First-principles data

Task: estimate the r2SCAN shifted to the HSE06 gap result for barium hexafluorohafnate (BaHfF$_{6}$) (R$\bar{3}$m).
Answer: RI (long-wavelength limit) 1.52, ion-clamped dielectric constant 2.32, refractive index at 589 nm 1.53, long-wavelength Δn 0.025, birefringence at a wavelength of 589 nm 0.026 and Abbe value 93

Task: estimate the r2SCAN shifted to the HSE06 gap result for Cs3K2PuF9 (P-3m1).
Answer: RI (long-wavelength limit) 1.45, ion-clamped dielectric constant 2.09, refractive index at 589 nm 1.45, long-wavelength Δn 0.019, birefringence at a wavelength of 589 nm 0.021 and Abbe value 84

Task: estimate the r2SCAN+rVV10 shifted to the HSE06 gap result for GeBr2 (Cmce).
Answer: RI (long-wavelength limit) 2.42, ion-clamped dielectric constant 5.83, refractive index at 589 nm 2.57, long-wavelength Δn 0.105, birefringence at a wavelength of 589 nm 0.132 and Abbe value 12

Q: What does r2SCAN shifted to the HSE06 gap give for KNaSmNbO$_{5}$ (P4/nmm)?
A: The RI (long-wavelength limit) is 1.87, the ion-clamped dielectric constant is 3.49, the refractive index at 589 nm is 1.90, the long-wavelength Δn is 0.013, the birefringence at a wavelength of 589 nm is 0.016 and the Abbe value is 38.